First-principles data

r²SCAN+rVV10 gives a film of Ag(111) on CdP₂(110) a minimum interfacial distance of 2.58 Å and an interface dipole barrier of 0.332 eV.
r²SCAN+rVV10 gives a film of Ti(0001) on BaSi₂O₅(100) a minimum interfacial distance of 2.05 Å and an interface dipole barrier of 4.19 eV.
r²SCAN+rVV10 gives P42/mnm IrO2(110) on P63mc AlN(10-10) a minimum interfacial distance of 1.49 Å and an interface dipole barrier of 1.23 eV.
r²SCAN+rVV10 gives P-3m1 Sb2Te(0001) on C2/c SrSiO3(10-1) a minimum interfacial distance of 2.84 Å and an interface dipole barrier of 0.114 eV.
r²SCAN+rVV10 gives P63/mmc Re(0001) on R-3c Cr2O3(0001) a minimum interfacial distance of 2.24 Å and an interface dipole barrier of 1.86 eV.
r²SCAN+rVV10 predicts that a film of Ag(100) on Bi₂Se₃O₁₀(110), coincidence cell 2 has a minimum interfacial distance of 2.38 Å and an interface dipole barrier of -0.168 eV.
r²SCAN+rVV10 gives a film of Nb₃B₂(100) on La₂SiO₅(100), coincidence cell 2 a minimum interfacial distance of 2.11 Å and an interface dipole barrier of 2.17 eV.
r²SCAN+rVV10 predicts that a film of HfH₂(101) on cubic C(100) has a minimum interfacial distance of 2.09 Å and an interface dipole barrier of -1.77 eV.
r²SCAN+rVV10 gives a film of WC(112̄0) on Ag₂BaS₂(0001), coincidence cell 2 a minimum interfacial distance of 2.16 Å and an interface dipole barrier of 1.04 eV.
r²SCAN+rVV10 gives a film of Ag(100) on CuInTe₂(001), coincidence cell 3 a minimum interfacial distance of 2.71 Å and an interface dipole barrier of -1.16 eV.
r²SCAN+rVV10 predicts that a film of NbSe₂(0001) on As₂Te₃(100) has a minimum interfacial distance of 3.32 Å and an interface dipole barrier of 0.907 eV.
r²SCAN+rVV10 gives a film of 1T'-MoTe₂(001) on LuVO₄(100) a minimum interfacial distance of 3.27 Å and an interface dipole barrier of -0.427 eV.